crystal, case, method, remark, Zr 3d5/2 XPS peak position on a binding-energy scale zeroed at the adsorbate-free surface's vacuum level and calibrated with one measured line [eV]
clean m-ZrO2(-111), "surface Zr atom (bonded to 6 O, and to C of the adsorbate; 1.4 Å below the adsorbate-free surface's top heavy atom) beside intact adsorbed Ru(EtCp)2, adsorption density 0.75 nm⁻²", r2SCAN ΔSCF on r2SCAN+rVV10 geometries, "its lab check passed, but had no case like this; its calibration, in a metal, may not carry over; less sure for a transition metal in a compound", 186.73